| Crystal | Symmetry | System | Theory | Density of states within about 0.4 eV of the Fermi energy [states/eV per atom] |
|---|---|---|---|---|
| cubic Rh6Ti2B | Fm-3m | neutral antisite boron on the rhodium sublattice, 36-atom cell | DFT (PBEsol) | 0.519 |